First-principles data

Q: What does LDA on rescaled PBEsol geometries give for the step edge parallel to [3-31] between (110) terraces of MoSi₂ (molybdenum disilicide) (C11b structure, unreconstructed, one layer high, from the vicinal (3 2 -3) surface with terraces 5.6 Å wide) (remark: the same calculation in r2SCAN+rVV10 missed its lab check)?
A: The step formation energy per period is 1242 meV and the step formation energy per length is 159.4 meV/Å.

Task: estimate the HSE06 on r²SCAN geometries result for an O atom (bonded to 1 In and 3 Zn; 2.93 Å from the defect) (the higher in coupling of 2 such) at an O vacancy holding one H (charge -1; as H on metal; the missing O was bonded to 1 In and 3 Zn; nearest metals In at 1.9 Å, Zn at 1.9 Å, Zn at 2.3 Å, Zn at 2.4 Å and Zn at 3.6 Å) in amorphous InZnO_x (In/Zn = 1/2) (remark: such values missed their lab check; a learned potential made the glass; it may ionize in a larger cell; metals trap two of the electrons, and in HSE06 such forms are almost never as stable as charge +1).
Answer: quadrupole coupling C_Q of ¹⁷O 2.46 MHz

Task: estimate the binary-encounter-Bethe (BEB) theory on Hartree-Fock orbitals with an ωB97M-V threshold result for gaseous ZnEtF (name: ethylfluorozinc) (remark: not checked against measurements).
Answer: electron-impact ionization rate coefficient (Maxwellian electrons, kT = 2 eV) 1.1e-16 m³/s, electron-impact ionization rate coefficient (Maxwellian electrons, kT = 3 eV) 1.1e-15 m³/s, electron-impact ionization rate coefficient (Maxwellian electrons, kT = 5 eV) 8.5e-15 m³/s and electron-impact ionization rate coefficient (Maxwellian electrons, kT = 10 eV) 5.1e-14 m³/s

Q: What does HSE06 give for interstitial H next to interstitial N in wurtzite GaN (P63mc) (charge +1, spin 1/2, about C1 symmetry, nucleus: Ga with 4 N at 1.91 to 1.92 Å, 1.91 Å from the atom with the most spin)?
A: The quadrupole coupling eQVzz/h of ⁶⁹Ga is 22.0 MHz, the field-gradient asymmetry η is 0.18, the net spin on the atom (in its Voronoi cell) is -0.004 electrons, the net s spin on the atom (in its PAW sphere) is -0.004 electrons, the net p spin on the atom (in its PAW sphere) is -0.011 electrons and the net d spin on the atom (in its PAW sphere) is 0.006 electrons.

Task: estimate the PBEsol result for polar o-ZrO₂ with 12.5% of the cations replaced by Sn (fully relaxed, single Zr₂₈Sn₄O₆₄ SQS).
Answer: mean static permittivity (at fixed strain) 26.4, static permittivity along the long axis a (at fixed strain) 21.4, static permittivity along b (at fixed strain) 28.2 and static permittivity along the polar axis c (at fixed strain) 29.6

Q: What does LAK + Landauer transport give for Si on the Al site at the Σ3 (111)[1-10] symmetric tilt grain boundary of CsCl-type RuAl (areal solute density 1.62 atoms/nm²) (remark: the same calculation in r2SCAN missed its lab check on pure metals' clean boundaries; the solute hardly binds there; the solute's site lies off the boundary plane; may not be converged)?
A: The specific resistance added to the clean boundary's is -0.070 fΩ m², the specific resistance is 1.45 fΩ m², the mean electron reflection probability is 66.8 % and the Landauer conductance per area is 0.4597 ×10¹⁵ S/m².

Q: What does ωB97M-V/SMD//B3LYP-D4 with 12 explicit outer waters give for the aqueous ligand exchange reaction [SiO₂(OH)₂]²⁻ + C₂H₄O₂ → [SiO₂(C₂H₃O₂)(OH)]²⁻ + H₂O (ligand, in any protonation state: acetate) (remark: not checked against measurements, and ωB97M-V/SMD's mean absolute error on binding constants is 1.8 log units)?
A: The log10 of the equilibrium constant at 25 °C is 0.1 and the standard Gibbs energy of reaction at 25 °C is -0.6 kJ/mol.

Task: estimate the r²SCAN+rVV10 result for t-BaTiO₃(001) (space group P4mm) between Rh-terminated RhAl(001) electrodes in short circuit (16 cation planes thick, ending in TiO2 below and BaO above, CsCl-type RhAl strained to fit the film, abrupt single-domain model, polarized toward the top interface, planes counted from the interface that the polarization points away from) (remark: not checked against measurements; the electrode is strained by up to 5.7%).
Answer: mean cation Bader charge in cation plane 13 2.28 e, mean cation Bader charge in cation plane 14 1.56 e, mean cation Bader charge in cation plane 15 2.27 e and mean cation Bader charge in cation plane 16 1.50 e